At the r²SCAN+U level, MnPtF6 (space group R-3) (at 300 K) shows a lattice thermal conductivity (a) of 5.5 W/(m K), a lattice thermal conductivity (b) of 5.5 W/(m K) and a lattice thermal conductivity (c) of 8.2 W/(m K).
At the r2SCAN level, La6Al2SiS14 (space group P3) shows a refractive indices for light polarised (across c) of 2.501 and a refractive indices for light polarised (along c) of 2.448.
According to r²SCAN+rVV10, Rb₂HgSnTe₄ (space group I4̄2m, no. 121) has a nearest neighbours (Sn–Te) of 2.78 Å, a nearest neighbours (Hg–Te) of 2.89 Å and a nearest neighbours (Rb–Te) of 3.70 Å.
At the r²SCAN+rVV10 level, Cs₅As₂Br₁₂ (space group R3̄m, no. 166) (for T = 300 K) shows a median free path (heat carriers) of 8.6 nm, a median speed (heat carriers) of 1.1 km/s and a median lifetime (heat carriers) of 6.7 ps.